Computed values

[DFT-LDA] ZrMoCSn in No. 25 (remark: doubtful: it includes the strain energy of another functional's geometry): heat of formation = 0.71 eV/atom
[r²SCAN] Cr3RuAs4 in No. 10 (remark: doubtful: it includes the strain energy of another functional's geometry): heat of formation = -0.31 eV/atom
[PET-OMat-S (machine-learned potential)] TiCrN in No. 156: heat of formation = -0.87 eV/atom
[r²SCAN] TaWMoN3 in P3m1 (remark: doubtful: it includes the strain energy of another functional's geometry): heat of formation = -0.64 eV/atom
[GGA-PBE] RuCoSn2 in No. 191 (remark: doubtful: it includes the strain energy of another functional's geometry): heat of formation = 0.02 eV/atom
[WC] Li2La in Fd-3m: heat of formation = 0.11 eV/atom
[PET-MAD-S 1.6 (machine-learned potential)] ScTiN2 in No. 59: heat of formation = -2.12 eV/atom
[SevenNet-l3i5 (machine-learned potential)] AlGaP2 in No. 25: heat of formation = -0.53 eV/atom
[GGA-PBE] In2B2SbAs2P in Pmm2: heat of formation = 0.25 eV/atom
[GGA-PBEsol] NbSiAs in P4/nmm: heat of formation = -0.68 eV/atom
[GGA-PBEsol] SnTeO5 in Amm2: heat of formation = -1.08 eV/atom
[DFT-LDA] GeSn2ZnO4 in P4mm (remark: doubtful: it includes the strain energy of another functional's geometry): heat of formation = -1.25 eV/atom
[GGA-PBE] BeCl2 in P3121: heat of formation = -1.41 eV/atom; vs experiment: BeCl2 (phase not stated): formation enthalpy -118.5 kcal/mol (298 K)
[SevenNet-0 (machine-learned potential)] ThWB4 in Cmmm: heat of formation = -0.61 eV/atom
[SevenNet-0 (machine-learned potential)] HfZr3S8 in I-42m: heat of formation = -1.39 eV/atom
[GGA-PBEsol] MgZn3S4 in Pmn21: heat of formation = -0.96 eV/atom